Formula	Symmetry	Method	Result	measured
HfMgN2	R-3m	DFT-r2SCAN	density 8.57 g/cm³; energy above competing phases 14 meV/atom; cohesive energy 6.11 eV/atom	-
GeNbPt	Pnma	DFT-r2SCAN	density 12.45 g/cm³; energy above competing phases -9 meV/atom; cohesive energy 5.91 eV/atom; states at Fermi level 0.53 per eV per atom	-
Ba2Rh2Sn	C2/c	DFT-r2SCAN	density 7.46 g/cm³; energy above competing phases -4 meV/atom; cohesive energy 4.14 eV/atom; states at Fermi level 0.59 per eV per atom	-
Ag2HgGeTe3S	Cm	r2SCAN+rVV10	density 6.48 g/cm³; energy above competing phases 37 meV/atom; cohesive energy 2.84 eV/atom	-
O4SnV	I41md	r2SCAN+U	density 5.90 g/cm³; energy above competing phases 40 meV/atom	-
Cu2Ga7Y3	Cmmm	DFT-r2SCAN	density 6.57 g/cm³; energy above competing phases 47 meV/atom; cohesive energy 3.91 eV/atom; states at Fermi level 0.38 per eV per atom	-
anti-post-perovskite NPV3	-	DFT-r2SCAN	density 5.99 g/cm³; energy above competing phases 17 meV/atom; cohesive energy 5.49 eV/atom; states at Fermi level 0.63 per eV per atom	-
BaS3	P-421m	r2SCAN+rVV10	density 3.95 g/cm³; energy above competing phases -53 meV/atom; cohesive energy 4.19 eV/atom	density 3.94 g/cm³ (single crystal, X-ray density, X-ray diffraction)
CaGeO3	I41/a	DFT-r2SCAN	density 4.41 g/cm³; energy above competing phases -9 meV/atom; cohesive energy 5.43 eV/atom	density 4.44 g/cm³ (garnet)
Mg2(BO3)F	Pnma	DFT-r2SCAN	density 3.09 g/cm³; energy above competing phases 4 meV/atom; cohesive energy 5.82 eV/atom	-
Bi3GeS6	Cmc21	r2SCAN+rVV10	density 5.91 g/cm³; energy above competing phases 98 meV/atom; cohesive energy 3.33 eV/atom; states at Fermi level 0.41 per eV per atom	-
Ag2HfTe3	C2/m	DFT-r2SCAN	density 7.59 g/cm³; energy above competing phases 20 meV/atom; cohesive energy 3.68 eV/atom	-
FeGe2Mn3	Amm2	r2SCAN+rVV10	density 7.39 g/cm³; energy above competing phases 84 meV/atom; cohesive energy 4.02 eV/atom; states at Fermi level 0.43 per eV per atom	-
Na6FeO4	Cmc21	r2SCAN+U	density 2.94 g/cm³; energy above competing phases 58 meV/atom	-
HgInTl2	Cmmm	DFT-r2SCAN	density 10.58 g/cm³; energy above competing phases 40 meV/atom; cohesive energy 1.74 eV/atom; states at Fermi level 0.49 per eV per atom	-
KLiSn	Cmcm	DFT-r2SCAN	density 2.42 g/cm³; energy above competing phases 111 meV/atom; cohesive energy 2.14 eV/atom; states at Fermi level 0.30 per eV per atom	-
LaCu2Sb2	Cmcm	r2SCAN+rVV10	density 7.66 g/cm³; energy above competing phases 54 meV/atom; cohesive energy 4.24 eV/atom; states at Fermi level 0.25 per eV per atom	-
LiGeTe2	P-1	DFT-r2SCAN	density 4.74 g/cm³; energy above competing phases -14 meV/atom; cohesive energy 3.00 eV/atom	LiGeTe2 (triclinic): density 4.9 g/cm³ (X-ray density)
Li2Pd3Pt	C2/m	DFT-r2SCAN	density 10.31 g/cm³; energy above competing phases 39 meV/atom; cohesive energy 3.88 eV/atom; states at Fermi level 0.70 per eV per atom	-
B4MnTi3	Pmmm	DFT-r2SCAN	density 5.16 g/cm³; energy above competing phases 17 meV/atom; cohesive energy 6.12 eV/atom; states at Fermi level 0.25 per eV per atom	-
strontium subnitride (Sr2N)	R-3m	optB86b-vdW	density 3.64 g/cm³; energy above competing phases -88 meV/atom; states at Fermi level 0.33 per eV per atom	density 3.547 g/cm³ (X-ray)
VNiSi	Pnma	DFT-r2SCAN	density 6.25 g/cm³; energy above competing phases -54 meV/atom; cohesive energy 5.27 eV/atom; states at Fermi level 0.22 per eV per atom	-
CuAlSeS	I212121	DFT-r2SCAN	density 4.20 g/cm³; energy above competing phases 9 meV/atom; cohesive energy 4.10 eV/atom	-
CaHf3N4	P63/mmc	DFT-r2SCAN	density 10.73 g/cm³; energy above competing phases 24 meV/atom; cohesive energy 6.94 eV/atom; states at Fermi level 0.19 per eV per atom	-